{"formula": "Ti3Ga", "sg": "Pm-3n", "xc": "vdW-DF3-opt2", "average DOS within approximately ±0.4 eV of the Fermi level [states/eV per atom]": 1.338}
{"formula": "Nb5Si3", "sg": "Fmmm, No. 69", "case": "Mg_{Si} (9-fold site), 1 in 12", "xc": "r2SCAN meta-GGA", "average DOS within approximately ±0.4 eV of the Fermi level [states/eV per atom]": 0.356}
{"formula": "NbPd14Zn", "sg": "P4/mmm", "case": "Li substituting for Pd (site 1 of 5), 1 in 28", "xc": "r2SCAN meta-GGA", "remark": "doubtful: the average over energy may be far from the value at the Fermi level itself, and can even change the other way", "average DOS within approximately ±0.4 eV of the Fermi level [states/eV per atom]": 0.896}
{"formula": "GaPdRhMg", "sg": "F-43m, No. 216", "xc": "OFR2", "average DOS within approximately ±0.4 eV of the Fermi level [states/eV per atom]": 0.386}
{"formula": "AgTi2", "sg": "I4/mmm, No. 139", "case": "Rh_{Ag}, 1 in 9", "xc": "r2SCAN+SOC", "average DOS within approximately ±0.4 eV of the Fermi level [states/eV per atom]": 0.640}
{"formula": "La2ScZrAs4", "sg": "P2/m", "case": "neutral La vacancy (site 1 of 2), 32-atom cell", "xc": "rev-vdW-DF2", "average DOS within approximately ±0.4 eV of the Fermi level [states/eV per atom]": 0.217}
{"formula": "InIrY2", "sg": "P4/mmm, No. 123", "xc": "r2SCAN+SOC", "average DOS within approximately ±0.4 eV of the Fermi level [states/eV per atom]": 0.522}
{"formula": "SnIn2Ni9", "sg": "P4/mmm, No. 123", "case": "Pd_{Ni} (site 1 of 4), 1 in 36", "xc": "SOGGA", "average DOS within approximately ±0.4 eV of the Fermi level [states/eV per atom]": 1.130, "spin polarization around the Fermi energy [%]": -20.63, "total spin magnetic moment of the cell [μB]": 5.766, "maximum local spin moment [μB]": 0.231}